Simulation summary

hydroxylated monoclinic HfO2(-111), with 2.3 terminal OH and 2.3 bridging OH per nm², recoil ejection of OH from the surface, kick along the outward normal to the group OH as a whole, which has 2 O-Hf bonds to the surface and whose O lies 1.22 Å below the highest atom, 1.31 nm² cell at 0 K, one trajectory after a recoil of 8.009 eV by r²SCAN molecular dynamics → magnetization integrated over the atomic spheres of the OH at 64.92 fs 0.48 Bohr magnetons